DFT results

Calculations on the mean spectrum of 8 random O atoms in amorphous InGaZnO$_4$ cooled from the melt at 270 K/ps (no defects, quench #5, broadening = 1 eV, energy calibrated to expt. ZnO peak) with LAK with a full core hole on r2SCAN geometries (remark: such values missed their lab check; a learned potential made the glass) yield an onset of the O K-edge absorption (where the cross-section reaches 0.25 Mb) of 532.01 eV, a centroid of the O K-edge absorption (over 528 to 548 eV) of 538.53 eV, a peak energy of the O K-edge absorption (1st of 2 peaks) of 534.8 eV and a peak energy of the O K-edge absorption (2nd of 2 peaks) of 539.7 eV.